Simulation summary

At the PBEsol level, PdPtNi4B2 (Amm2) shows a formation enthalpy of -0.3 eV atom⁻¹.

According to PBEsol, TaW2 (P63/mmc) has a DOS within ~0.4 eV of EF of 0.841 states/eV per atom, a Voigt–Reuss–Hill shear modulus of 83.13 GPa, a Hill-averaged Young's modulus of 226.1 GPa, an elastic constant C11 of 408.3 GPa, an elastic constant C12 of 200.6 GPa and an elastic constant C13 of 209.2 GPa.

According to PBEsol, V4Pd5 (I4/mmm) has an elastic constant C33 of 244.1 GPa, an elastic constant C44 of 72.45 GPa, a VRH Poisson's ratio of 0.391, an aggregate compressional wave velocity VP of 5.358 km/s, a polycrystalline shear wave velocity of 2.264 km/s and a Debye temperature from elastic constants of 317.6 K.

According to vdW-DF2, substitutional Ag on the In site (Ag_In) in Hf2Nb2In (I4/mmm) (1-in-5 replacement) has a DOS within ~0.4 eV of EF of 0.927 states/eV per atom.